[GGA-PBEsol] InGa2BAs4 (Cm): lowest zone-center optical phonon frequency (negative if imaginary) = 44.46 cm⁻¹